First-principles data

compound & space group & method & result \\
\hline
monoclinic MgHg$_2$Se$_3$ & No. 9 & DFT-PBEsol & modulus of rigidity (Hill average) 14.26 GPa; Hill Young's modulus E$_H$ 39.05 GPa; ν (Hill average) 0.369; longitudinal sound velocity v$_l$ (polycrystalline) 3.236 km/s; aggregate shear-wave velocity V$_S$ 1.476 km/s; Debye temperature from elastic wave velocities 163.1 K \\
rhombohedral FeNi & No. 166 & MEAM (force field) & total energy with respect to the CsCl structure type -19.59 meV atom⁻¹ \\